First-principles data

According to r²SCAN+rVV10, Y3AsTe3 (space group #214) has a formation energy per atom of -1.71 eV atom⁻¹.

At the r²SCAN+U+rVV10 level, Sr5CuO3(O2)3 (space group #10) shows a magnetization M of 0.00 μ_B/atom.

At the r²SCAN+U level, 2H-YCuO2 shows a ⟨γ⟩_Wulff of 1.05 J/m2, a proportion of the equilibrium particle surface occupied by the dominant facet type of 58 %, an equilibrium crystal shape (ECS) flatness of 1, an elongation of the Wulff shape of 1.58, a sphericity (Wulff construction) of 0.91 and an energy of formation of a 5 nm nanocrystal of -2.543 eV atom⁻¹.

According to r²SCAN, a (012)-oriented surface of scandium zirconium molybdenum nitride (Sc2ZrMoN4) (space group #59) has a surface energy γ of 2.43 J/m2.

According to the study of a defect (r²SCAN+rVV10, against HSE06's band edges), Li on Zn's site in CdZn4Te5 (space group P3m1) has an impurity formation energy for a Fermi level at the center of the band gap of -0.31 eV.

At the r²SCAN level, a (150)-oriented ordered Mg0.4Zn0.6O surface (space group #33) shows a surface energy γ of 1.26 J/m2.

According to r²SCAN+U, AlV4O8 (space group R3m) has a magnetization M of 0.00 μ_B/atom.

At the r²SCAN+rVV10 level, KLi8Ba15Sc8Si16 (space group #1) shows a magnetization M of 0.00 μ_B/atom.

At the r²SCAN level, neutral V_Ga in lithium gallium aluminum oxide (Li4GaAl3O8) (space group #5) shows a ΔM_tot per vacancy of 1 μ_B.

According to r²SCAN, GaAsO4 (space group #20) has a formation energy per atom of -1.64 eV atom⁻¹. In experiments on GaAsO4 (P3121), the formation enthalpy is -240.6 kcal/mol (298 K).

According to r²SCAN+rVV10, a (310)-oriented TaOBr3 surface (space group #136) has a surface energy γ of 0.18 J/m2.

According to r²SCAN, Hf2BN (space group #63) has a formation energy per atom of -1.34 eV atom⁻¹.

At the the study of a defect in HSE06 (with r²SCAN+rVV10's lattice and size correction) level, interstitial H in HgCd2F6 (space group P-3m1) shows an E_f(H_i⁺, EF = E_VBM) from HSE06 referenced to H2(g) of -2.46 eV.

According to r²SCAN+rVV10, MgScSi2Te6 (space group #146) has a K0 of 31 GPa.

At the r²SCAN+U level, Ni5SiO7 (space group C2/m) shows a calculated density of 5.86 g cm⁻³ and an energy relative to the most stable decomposition products of 37 meV/atom.

At the r²SCAN level, a neutral O vacancy in BiIn3(BO3)4 (space group R-3c) (O-rich) shows a formation enthalpy of 5.26 eV.